Simulation summary

Crystal & Space group & Functional & Shear modulus of elasticity [GPa] & Modulus of elasticity [GPa] & Transverse contraction ratio & ρ [g/cc] & Bulk modulus (K) [GPa] & Universal elastic anisotropy (A$_U$) \\
\hline
PtC$_{10}$N$_2$H$_8$Cl$_2$F$_2$ & P$\bar{1}$ & r2SCAN+rVV10 & 6.0 & 15.7 & 0.32 & 2.68 & 12.9 & 2.1 \\
CaVSi$_2$O$_7$ & C2 & r2SCAN+U & 76.9 & 199 & 0.29 & 3.49 & 156 & 0.61 \\
LaY$_2$Bi$_2$ & P4/mbm & r2SCAN+rVV10 & 37.7 & 93.0 & 0.23 & 7.90 & 58.1 & 0.07 \\
Pd$_2$Ga$_3$ & P$\bar{3}$m1 & r2SCAN & 44.2 & 118 & 0.33 & 8.64 & 118 & 0.28 \\
ZrCuGaAl & Pmmm & r2SCAN & 76.1 & 189 & 0.24 & 6.50 & 121 & 0.18 \\
KNiH9C2O10 & P-1 & r2SCAN+U & 19.0 & 49.1 & 0.29 & 2.35 & 33.1 & 1.7 \\
PrAu2Al2 & P4/nmm & r2SCAN & 44.2 & 117 & 0.32 & 9.60 & 107 & 0.32 \\
Sc$_2$Mn$_3$ & Cmce & r2SCAN & 30.9 & 78.6 & 0.27 & 4.62 & 57.2 & 1.1 \\